Computed values

| formula | case | method | remark | result |
|---|---|---|---|---|
| methylated amorphous SiO₂ as a model for SiOCH, with 2.8 Si–CH₃ nm⁻² and 1.4 OH nm⁻² | reaction O-H* + SiH2I2 → O-SiHI2* + H2, 1.45 nm² surface unit cell | r2SCAN+rVV10 | this method missed its lab check on barriers; one patch of a glass that a learned potential made; the slab may have a lower form | activation barrier (from the adsorbed state) 1.47 eV; transition-state energy (relative to the separated reactants) 0.90 eV |
| amorphous Si3N4 with 4.3 NH2 and 4.3 NH per nm² | reaction Mo(PhEt)2 → Mo(PhEt)* + PhEt (Mo(PhEt)2 = bis(ethylbenzene)molybdenum) at a full inhibitor layer of acetylacetone (enol) (bound by Hacac + NH2* → C5H7O2* + NH3; 3.4 per nm²), less one molecule per cell,, 1.16 nm² cell | HSE06-D3(BJ)//r2SCAN+rVV10 | not checked against measurements; crowded by its periodic images; from a constrained structure, not a true saddle; its edge-sharing tetrahedra may be unusually reactive; one patch of a glass that a learned potential made; the slab has a lower form; the true top may be higher | activation barrier (from the adsorbed state) 3.57 eV |
| Si(100)-(2×1)-H with singly H-terminated dimer atoms | reaction Si-H* + AlMe3 → Si-AlMe2* + CH4 (ligand exchange on a hydrogen-ended surface), surface cell area 1.18 nm² | HSE06-D3(BJ)//r2SCAN+rVV10 | not checked against measurements | activation barrier (from the adsorbed state) 0.93 eV; transition-state energy (relative to the separated reactants) 0.33 eV; reverse barrier (from the adsorbed products) 1.41 eV; overall barrier (largest rise from any state to a later one, desorption included) 0.93 eV |
| otherwise clean Si₀.₇₅Ge₀.₂₅(001)-(2×1) coherently strained to Si (−1.0% strain) | reaction Cl* + H* → HCl(g) (recombinative desorption) at neighbouring atoms of two dimers in one row (Ge-Cl and Ge-H), surface cell area 2.36 nm² | r2SCAN+rVV10 | this method missed its lab check on barriers; one random arrangement of the alloy; the saddle may be that of another motion | activation barrier 1.41 eV; reverse barrier (from the adsorbed products) 0.10 eV; overall barrier (largest rise from any state to a later one, desorption included) 1.74 eV |
| H-precovered Si(001)-(2×1), reaction site excepted, with one Sb atom as the nearest non-bonded top-layer neighbour of like type | reaction Si2H6(g) → SiH3* + SiH3* (dissociative adsorption) at the two atoms of one dimer (bare Si and bare Si), Sb left uncapped by H, simulation cell 2.36 nm² in area | RPBE//r2SCAN+rVV10 | r2SCAN+rVV10 missed its lab check on barriers | activation barrier (from the adsorbed state) 0.53 eV; transition-state energy (relative to the separated reactants) 0.65 eV; reverse barrier 2.54 eV; overall barrier (largest rise from any state to a later one) 0.65 eV |
| Si0.5Ge0.5(100)-(2×1), with one H on each dimer atom | etch step (*Ge)2Ge(OH)2 + H2O(g) + H2O(g) → (*Ge)Ge(OH)3 + *GeH + H2O(g) (H2O breaking the Ge-Ge back bond, with a second H2O as the proton's relay; once the site has reacted with 1 H2O), 1.22 nm² cell | r2SCAN+rVV10 | this method missed its lab check on barriers; a lower path may exist; one random arrangement of the alloy | activation barrier (from the adsorbed state) 2.19 eV; transition-state energy (relative to the separated reactants) 1.12 eV; reverse barrier (from the adsorbed products) 1.38 eV |
| pristine α-Al₂O₃(0001) | reaction H2S → SH* + H* (dissociative adsorption), surface cell area 1.37 nm² | HSE06-D3(BJ)//r2SCAN+rVV10 | r2SCAN+rVV10 missed its lab check on barriers | activation barrier (from the adsorbed state) 0.05 eV; transition-state energy (relative to the separated reactants) -1.03 eV; reverse barrier 0.55 eV |
| m-HfO₂(1̄11) surface with mixed hydroxylation, 2.3 bridging and 2.3 terminal OH per nm² | reaction O-Hf(MeCp)2(OMe)* + H2O → O-Hf(MeCp)2(OH)* + MeOH (co-reactant's ligand exchange; following O-H* + Hf(MeCp)2Me(OMe) → O-Hf(MeCp)2(OMe)* + CH4; the grafted Hf is bonded to one O of the surface), surface cell area 1.31 nm² | r2SCAN+rVV10 | this method missed its lab check on barriers; a higher saddle may lie on the way; the barrier may be largely the molecule's release from another site | activation barrier (from the adsorbed state) 1.63 eV; transition-state energy (relative to the separated reactants) 0.35 eV; reverse barrier (from the adsorbed products) 0.93 eV |